First-principles data

anatase TiO₂ (101) (bulk I41/amd, free-standing slab, 6 cation layers), bare 2×1 slab cell with 2 N on O sites and 1 vacant O site per 39 Å² cell, dopants in the outermost cation layer by r2SCAN on r2SCAN+rVV10 geometries (remark: the same calculation in r2SCAN+rVV10 missed its lab check) → segregation energy E_seg relative to the slab center (negative = favorable) -0.102 eV per N
unsupported (101) nanosheet comprising 6 cationic layers of t-HfO₂ (P42/nmc), indexed on a 3.6 × 3.6 × 5.2 Å cell, with 2 H2O taken up on each face, doped with 2 N for O and 1 O vacancy per 45 Å² cell, dopants in the second cation layer at the face with the lower vacuum level before doping by r2SCAN+rVV10 (remark: this method missed its lab check; includes the doped film's leaving its phase) → segregation energy E_seg relative to the slab center (negative = favorable) 0.045 eV per N
free-standing (010) slab of polar orthorhombic (Pca21) Hf₀.₅Zr₀.₅O₂ with 6 cation layers, polar axis c, Hf and Zr in alternate planes, 2×1 cell, bare, doped with 2 N for O and 1 O vacancy per 53 Å² cell, dopants in the second cation layer by one-shot HSE06 on r2SCAN+rVV10 orbitals and geometries (remark: the same calculation in r2SCAN+rVV10 missed its lab check; the doped film is only metastable with the dopants in the middle; includes a rearrangement of a face with the dopants in the middle) → segregation energy E_seg relative to the slab center (negative = favorable) -0.087 eV per N